First-principles data

* La₃TaO₇(001) [Cmcm] covered by Pt(110) [Fm3̄m]: r²SCAN+rVV10 shortest distance across the interface 2.04 Å, interface dipole 1.71 eV
* Pbcn Mo2C(101) on P-31m InSiTe3(0001): r²SCAN+rVV10 shortest distance across the interface 2.46 Å, interface dipole -0.60 eV